Computed values

AlGd₃O₆ (space group Cmc2₁), (110)-oriented surface
functional: r2SCAN meta-GGA
ionization potential: 5.1 eV

Mn₂O₈Te₃ (space group C2/c), (110)-oriented surface
functional: r²SCAN+U
ionization potential: 5.4 eV

Al₂CNOSc (space group R-3m), (10-14)-oriented surface
functional: r2SCAN meta-GGA
ionization potential: 3.9 eV

antimony orthophosphate (space group P2₁/m), (001)-oriented surface
functional: r²SCAN+rVV10
ionization potential: 6.6 eV

CuNaSe₃Zr (space group Pnma), (100)-oriented surface
functional: r²SCAN+rVV10
ionization potential: 3.6 eV

Na2CuTaSe4 (space group Fddd), (001) surface
functional: r2SCAN meta-GGA
ionization potential: 5.2 eV

YInO3 (space group Pnma), (121) surface
functional: r2SCAN meta-GGA
ionization potential: 6.3 eV

Y4Al2O9 (space group P21/c), (20-1) surface
functional: r2SCAN meta-GGA
ionization potential: 5.4 eV

Pb₂Rb₂Te₃ (space group Pnma), (001)-oriented surface
functional: r²SCAN+rVV10
ionization potential: 3.9 eV

Ag2MgSnTe4 (space group I-42m), (001) surface
functional: r2SCAN meta-GGA
ionization potential: 5.2 eV

lithium nickel vanadate (space group P4₃22), (110)-oriented surface
functional: r2SCAN meta-GGA
ionization potential: 5.9 eV

Cu₂O₇Sr₄ (space group P2₁/c), (100)-oriented surface
functional: r2SCAN meta-GGA
ionization potential: 3.5 eV